| Formula | Space group | Case | Method | Remark | Result | lab value |
|---|---|---|---|---|---|---|
| orthorhombic HfRhAs | #62 | gallium substitutional on arsenic (Ga$_\text{As}$), 1 out of 8 | DFT (r2SCAN) | - | density of states within about 0.4 eV of the Fermi level 0.395 states/eV per atom | - |
| monoclinic La$_{2}$NiPtO$_{6}$ | #14 | (0 1 0) surface, slab thickness = 11.3 Å | DFT (PBEsol) | - | magnetic moment 0.1 μB per atom | - |
| tetragonal FePtCu$_{2}$ | #119 | - | SevenNet-0 (machine-learned potential) | - | formation energy -0.1 eV per atom | - |
| monoclinic Cd$_{2}$ZnTe$_{3}$ | #6 | - | optB88-vdW | - | calculated widest gap near the Fermi level 0.593 eV; calculated gap between filled and empty levels 0.593 eV | - |
| tetragonal SnAg₂BeSe₄ | I-4 | selenium-site bismuth, 1 out of 16 | DFT (PBEsol) | doubtful | net spin moment of the cell 0.092 μB; largest spin moment on one atom 0.018 μB | - |
| tetragonal W$_{2}$Ir$_{3}$Zn | #123 | lithium substitutional on zinc (Li$_\text{Zn}$), 1 out of 4 | DFT (PBEsol) | - | substitution energy 0.3 eV | - |
| VPt | P4/mmm | (101) surface, 19.8 Å film | r2SCAN+D3(BJ)-ATM | - | work function 5.1 eV | - |
| orthorhombic Sc$_{6}$Zn$_{5}$Sn | #65 | (0 1 0) surface, slab thickness = 21.3 Å | LDA (VWN) | doubtful: it includes the strain energy of another functional's geometry | surface energy 1.6 J/m² | - |
| ordered In$_{0.25}$Ga$_{0.75}$Se | - | sheet | PBEsol+D3(BJ) | doubtful | electron affinity 4.2 eV | - |
| rhombohedral BaNi$_{2}$As$_{2}$O$_{8}$ | #148 | aluminum substitutional on nickel (Al$_\text{Ni}$), 1 out of 8 | hybrid DFT (HSE06) | doubtful: the moment doesn't fit the electron count, so bands are partly filled on this k-mesh | calculated widest gap near the Fermi level 4.441 eV; calculated gap between filled and empty levels 0.000 eV; net spin moment of the cell 13.25 μB; largest spin moment on one atom 1.716 μB | - |
| NaCl-type gallium nitride | - | (1 1 0) surface, slab thickness = 13.4 Å | GW (G0W0 from r2SCAN) | - | calculated band gap 1.2 eV | bulk GaN (2H, P63mc): band gap = 3.4 eV |
| tetragonal Ba$_{2}$Au | #140 | neutral gold monovacancy (V$_\text{Au}$), simulation box of 24 atoms | HISS | - | density of states within about 0.4 eV of the Fermi level 0.841 states/eV per atom | - |
| monoclinic InAl$_{4}$PAs$_{4}$ | #8 | - | PET-OMAD-S+D3(BJ) (machine-learned potential) | - | lowest optical phonon at the zone centre (negative if imaginary) 52.17 cm⁻¹ | - |
| tetragonal CsNaSb | #139 | - | PET-MAD-S 1.6 (machine-learned potential) | - | lowest optical phonon at the zone centre (negative if imaginary) 43.98 cm⁻¹ | - |
| tolbachite (CuCl2) | C2/m | sheet, 2 layers | rev-vdW-DF2 | - | cleavage energy 0.2 J/m² | - |
| SrPtZn | P4/nmm | (100) surface, 10.8 Å film | r2SCAN+SOC | - | surface energy 0.9 J/m² | - |
| Cd3Zn2SSe4 | R3m | - | MACE-MPA-0+D3(BJ) (machine-learned potential) | - | formation energy -0.6 eV per atom | - |
| monoclinic In$_{3}$Al$_{2}$N$_{3}$As$_{2}$ | #8 | neutral nitrogen monovacancy (V$_\text{N}$) (site 2 of 3), simulation box of 30 atoms | DFT (r2SCAN) | - | density of states within about 0.4 eV of the Fermi level 0.185 states/eV per atom | - |
| monoclinic FeTi$_{2}$Si$_{2}$ | #12 | (0 1 0) surface, slab thickness = 7.5 Å | hybrid DFT (HSE06) | doubtful: it includes the strain energy of another functional's geometry | surface energy 2.0 J/m² | - |
| monoclinic La$_{3}$In$_{2}$Ga$_{2}$ | #12 | - | r2SCAN+SOC | - | formation energy -0.7 eV per atom | - |
| trigonal Hf$_{6}$ZrNbN$_{8}$ | #156 | - | OFR2 | doubtful: it includes the strain energy of another functional's geometry | formation energy -1.9 eV per atom | - |
| orthorhombic Au$_{2}$InSn | #59 | (1 0 0) surface, slab thickness = 8.5 Å | DFT (r2SCAN) | - | density of states within about 0.2 eV of the Fermi level 0.433 states/eV per atom | - |
| HfSnS2Te2 | P3m1 | Bi substituting for Te (site 4 of 4), 1 in 12 | HSE06+D3(BJ) | - | density of states within about 0.4 eV of the Fermi level 0.242 states/eV per atom | - |
| tetragonal Hf$_{2}$TiTaN | #123 | niobium substitutional on hafnium (Nb$_\text{Hf}$), 1 out of 12 | optPBE-vdW | doubtful: it includes the strain energy of another functional's geometry | substitution energy 0.3 eV | - |